vdW-DF gives hexagonal silicon monoselenide (P6_3mc, #186) an E − E(Cmc21) of 461.9 meV per atom.